Calculations on a Ga atom (bonded to 5 O; 3.74 Å from the defect) at an O vacancy (charge 0; the missing O was bonded to 2 In and 1 Ga; nearest metals Ga at 1.2 Å, In at 1.8 Å, In at 2.6 Å, Ga at 3.3 Å and Zn at 3.6 Å) in reduced-density amorphous InGaZnO4 (ρ = 5.53 g cm⁻³) with r²SCAN (remark: not checked against measurements; a learned potential made the glass; with the core hole its sign may differ) yield an initial-state gallium 1s core-electron binding energy minus its mean value in the film without defects of -0.72 eV and an initial-state Ga 1s core-level shift (CLS) from the same atom's binding energy in the pristine structure of -0.15 eV.
Calculations on a Ga atom (bonded to 5 O; 3.87 Å from the defect) at an O vacancy holding one H (charge -1; as H on metal; the missing O was bonded to 2 Ga and 2 Zn; nearest metals Ga at 1.1 Å, Ga at 1.7 Å, Zn at 2.5 Å, Ga at 3.2 Å and Zn at 3.4 Å) in amorphous gallium-zinc oxide (2:1 Ga:Zn) with r²SCAN (remark: not checked against measurements; a learned potential made the glass; metals trap two of the electrons, and in HSE06 such forms are almost never as stable as charge +1; includes a lasting rearrangement of the glass; without the cell's charged background, about 0.2 eV higher per unit of positive charge; with the core hole its sign may differ) yield an initial-state gallium 1s core-electron binding energy minus its mean value in the film without defects of -0.29 eV and an initial-state Ga 1s core-level shift (CLS) from the same atom's binding energy in the pristine structure of 0.14 eV.